SrMg2H6 in P-31m, (11-20) surface, 10.2 Å film by PBEsol (remark: doubtful: the cells may differ in a second way, such as a distortion that only some of them made, so their differences needn't come from the stated change) → surface energy 0.48 J/m2
Zr<sub>4</sub>PtCu (110) surface in P4/mmm, #123, 7.0 Å thick film by r2SCAN+SOC (remark: doubtful: it includes the strain energy of another functional's geometry) → surface energy 1.81 J/m2